DFT results

4H-SiC(000-1):H surface, reaction Al(CH3)3(g) + H* → Al(CH3)2* + CH4(g) (exchange with a surface group; the two bonds swap partners) at a surface C atom, 0.98 nm² cell / r2SCAN+rVV10 / saddle-point distance R(Al···C) of the bond formed in the reaction: 2.20 Å / saddle-point distance R(C···H) of the bond formed in the reaction: 1.53 Å / saddle-point distance R(Al···C) of the bond broken in the reaction: 2.11 Å / saddle-point distance R(C···H) of the bond broken in the reaction: 1.46 Å / lower bound on the imaginary frequency of the transition state: 1353 cm^-1